ωB97M-V//r2SCAN+rVV10 predicts that the reaction [C6H4N3]* + Hf(NMe2)4 → NMe2* + [C6H4N3]Hf(NMe2)3 (Hf(NMe2)4 = tetrakis(dimethylamido)hafnium) at a full inhibitor layer of benzotriazole (bound by benzotriazole + OH* → C6H4N3* + H2O; 2.1 per nm²) on amorphous SiO2 with 4.1 OH per nm² (1.45 nm² cell) (remark: not checked against measurements; an unconfirmed saddle; one patch of a glass that a learned potential made; the slab has a lower form) has a transition-state level, with the zero of energy at the separated reactants of -0.44 eV and an activation energy Ea referenced to the adsorbed state of 0.56 eV.